crystal, symmetry, case, method, remark, result
A-type La₂O₃, -, "O-site N next to O-site N, charge +4, at a 4-fold site of O, Ci but nearly C2h symmetry, local vibrational mode: the only one, mainly a stretch of N-N", r²SCAN, "its lab check passed, but had no case like this", harmonic wavenumber shift Δν for double ¹⁵N-for-¹⁴N substitution of the defect's two nitrogen atoms -76.1 cm⁻¹
wurtzite GaN, "P6₃mc, no. 186", "N-site S next to Ga-site Fe, charge 0, Cs symmetry, local vibrational mode: the highest of 3, mainly a stretch of Ga-S, in a phonon gap", r²SCAN, "its lab check passed, but had no case like this", harmonic isotope shift for ³²S → ³⁴S at the S atom of the defect -9.3 cm⁻¹
zinc-blende GaP, -, "Ga-site Si next to Ga-site Si, charge 0, Cs symmetry, local vibrational mode: the highest of 6, shared by the defect's Si and Si", r²SCAN, the structure may be metastable in r2SCAN, harmonic isotope shift for ²⁸Si → ³⁰Si at both Si atoms of the defect -10.0 cm⁻¹
cubic O₃Y₂, "Ia-3, no. 206", "interstitial H next to Y-site Ca, charge 0, C1 symmetry, local vibrational mode: the 3rd highest of 3, a bend or wag of H across its bond to O", r²SCAN, -, Δω_harm (¹⁶O → ¹⁸O at an O site 0.98 Å from the defect H) -1.4 cm⁻¹
CuAu-type In₀.₅Ga₀.₅As, -, "As vacancy next to As-site S, In and Ga in alternate (001) planes (the real alloy is mostly random), charge 0, C1 symmetry, local vibrational mode: the only one", r²SCAN, may lie within the host's longitudinal optical band, harmonic isotope shift for ³²S → ³⁴S at the S atom of the defect -5.0 cm⁻¹
monoclinic ZrO2, P21/c, "Si on Zr's site, charge -1, C1 symmetry, local vibrational mode: the highest of 2, mainly a stretch of O-Si", r²SCAN, "its lab check passed, but had no case like this", harmonic vibrational frequency shift on substituting ³⁰Si for the defect's ²⁸Si -4.7 cm⁻¹; Δω_harm (¹⁶O → ¹⁸O at an O site 1.66 Å from the defect Si) -32.6 cm⁻¹
ordered Hf₀.₅Zr₀.₅O₂, "Pc, no. 7", "Zr-site La next to O-site C, polar orthorhombic phase, Hf and Zr in alternate (001) planes, charge 0, at a 3-fold site of O, C1 symmetry, local vibrational mode: the only one, mainly a stretch of O-C", r²SCAN, "its lab check passed, but had no case like this", ¹²C→¹³C isotope shift of the harmonic frequency for the defect's C atom -22.0 cm⁻¹; Δω_harm (¹⁶O → ¹⁸O at an O site 1.44 Å from the defect C) -19.4 cm⁻¹
cubic TeZn, "F-43m, no. 216", "interstitial H next to Te-site Cl, charge 0, C2v symmetry, local vibrational mode: the 3rd highest of 4, a bend or wag of H across its bonds to Zn and Zn", r²SCAN, -, H→D isotope shift of the defect's harmonic vibrational frequency -162.6 cm⁻¹; harmonic isotopic frequency ratio ω_H/ω_D (D substituted for the H atom of the defect) 1.406
monoclinic HfO₂, "P2₁/c, no. 14", "O-site N next to Hf-site Ca, charge +3, at a 3-fold site of O, C1 symmetry, local vibrational mode: the 2nd highest of 2", r²SCAN, "its lab check passed, but had no case like this; the structure may be metastable in r2SCAN; may lie within the host's longitudinal optical band", harmonic ¹⁴N → ¹⁵N isotope shift for the defect N atom -17.1 cm⁻¹
zinc-blende InP, "F-43m, no. 216", "P-site O next to P-site N, charge +1, Cs symmetry, local vibrational mode: the 4th highest of 6", r²SCAN, the structure may be metastable in r2SCAN, harmonic wavenumber shift Δν on substituting ¹⁸O for ¹⁶O at the defect's oxygen site -19.9 cm⁻¹
hexagonal GeO₂, -, "Ge-site Si next to O-site F, charge +1, C1 symmetry, local vibrational mode: the 8th highest of 9, in a phonon gap", r²SCAN, "its lab check passed, but had no case like this", harmonic vibrational frequency shift on substituting ³⁰Si for the defect's ²⁸Si -1.7 cm⁻¹
h-BN, P63/mmc, "Mg on B's site next to interstitial H, at the measured lattice, charge +1, C1 but nearly Cs symmetry, local vibrational mode: the only one, mainly a stretch of N-H", r²SCAN, -, H→D isotope shift of the defect's harmonic vibrational frequency -922.1 cm⁻¹; harmonic isotopic frequency ratio ω_H/ω_D (D substituted for the H atom of the defect) 1.368; Δω_harm (¹⁴N → ¹⁵N at an N site 1.02 Å from the defect H) -7.4 cm⁻¹